{"formula": "HfTa2Nb2", "sg": "R-3m, no. 166", "xc": "r2SCAN", "spectral reflectance R(λ) at 450 nm [%]": 45, "spectral reflectance R(λ) at 550 nm [%]": 43, "spectral reflectance R(λ) at 633 nm [%]": 60, "spectral reflectance R(λ) at 650 nm [%]": 65}
{"formula": "TlAgMnCl4", "sg": "P21/m, no. 11", "xc": "r²SCAN+U+rVV10 shifted to the HSE06 gap", "threshold energy for direct absorption of 1 per micrometer [eV]": 4.69, "calculated offset of the absorption onset above the band gap [eV]": 0.42, "threshold energy for direct absorption of 10 per micrometer [eV]": 5.14, "α_direct at λ = 589 nm [per μm]": 0.00, "η_max of an ideal 0.5 μm thick solar cell (direct transitions only) [%]": 0.0}
{"formula": "CeAc2CoO6", "sg": "P21/c, no. 14", "xc": "r²SCAN+U", "ΔE to next VB (same spin) [eV]": 0.11}
{"formula": "PdPt9In2", "sg": "P4/mmm, no. 123", "xc": "r2SCAN", "energy width ΔE of the hyperbolic window [eV]": 0.00, "mean imaginary dielectric constant ε₂ due to interband transitions at wavelengths of 800 to 2500 nm": 60}